Calculated properties

compound & space group & system & functional & electron affinity [eV] \\
\hline
ordered In0.5Al0.5N(11-20) slab & #160 & 6.7 Å film & HSE06@PBE & 4.17 \\